Rb2SrCd2S4 (C2/m, no. 12), +2% (001) biaxial strain, out-of-plane dimension fixed / HSE06 / computed minimum vertical band gap 2.685 eV
CaMgO2 (Pmmn), +2.4% biaxial strain in the (001) plane, other dimensions held / AM05 / E_strain 12.24 meV/atom / average in-plane stress (σxx + σyy)/2 (tensile > 0) 6.556 GPa
BSe (R-3m, no. 166), biaxial ε∥ = -0.8%, (0001) plane / rev-vdW-DF2 (remark: without LO-TO splitting) / top zone-centre optical mode 1030 cm-1
LaYMo2B2N2 (P4mm, no. 99) / PBEsol / computed band gap Eg 0.0 eV
CdSn (Pm-3m, no. 221) / r2SCAN / heat of formation 0.2 eV/atom
LuCuSSe (P3m1) / PET-OMat-S+D3(BJ) (machine-learned potential) / cell volume per atom 20 Å3/atom
LiTaO3 (Pm-3m) / r2SCAN / mean clamped-ion dielectric constant 4.685 / long-wavelength index of refraction (isotropic average) 2.164 / birefringence n∥ − n⊥ relative to the optic axis 0.000; vs observed: LiTaO3 (R3c): electronic permittivity = 4.53 (single crystal, along c, 300 K, infrared reflectivity fit), refractive index = 2.175 (single crystal, at 589 nm), size of the birefringence = 0.002 (stoichiometric, negative sign)
MgPb2SnS4 (P2/m, no. 10), uniaxially strained by +2.4% along [100] / r2SCAN / maximum first-shell bond length around magnesium 2.761 angstrom / mean ε_trans -0.691 %
Lu4O (Pm-3m, no. 221) / HSEsol / electronic density of states near the Fermi level (within about 0.2 eV) 1.021 states/eV per atom
HfSnS4 (P3m1, no. 156) / GW (G₀W₀@HSE06) / computed minimum vertical band gap 2.949 eV
ZnBeSe2 (I-42d, no. 122), +4.5% [110]/[001] shear strain / r2SCAN+D3(BJ) (remark: without LO-TO splitting) / top zone-centre optical mode 531 cm-1
LaInSe3 (Pnma) / r2SCAN / lowest optical phonon frequency at Γ (imaginary shown as negative) 35.01 cm-1
Tl3In2I5 (C2/m, no. 12) / PBEsol / heat of formation -0.7 eV/atom
MgCd4O5 (I-4), -2.25% uniaxial strain along [001] / PBEsol / cell volume per atom 15 Å3/atom
Ba2IrNiO6 (Fm-3m) / MACE-MPA-0 (machine-learned potential) / polycrystalline shear modulus in the Voigt-Reuss-Hill approximation 60.03 GPa / Young's modulus (Voigt–Reuss–Hill average) 154.7 GPa / second-order elastic constant C11 185.0 GPa / second-order elastic constant C12 90.50 GPa / second-order elastic constant C44 70.45 GPa / Poisson's ratio (Voigt–Reuss–Hill average) 0.289
In3P2As (P6_3mc, no. 186) / PBEsol / ΘD (elastic) 270.9 K